PBEsol predicts that Ge: germanium with 2 C added and 3 Ge removed, structure 996e73 has an E_rel (start = 0) of -0.01 eV.